Crystal & Symmetry & Functional & Formation energy referenced to the Pna21 phases of MgZnS$_{2}$ and MgZnSe$_{2}$ [meV atom⁻¹] \\
\hline
MgSSeZn & Pna2$_{1}$ & PET-OMat-S+D3(BJ) (machine-learned potential) & -0.139 \\
Mg$_{2}$SSe$_{3}$Zn$_{2}$ & Pc & PET-OMat-S+D3(BJ) (machine-learned potential) & 1.259 \\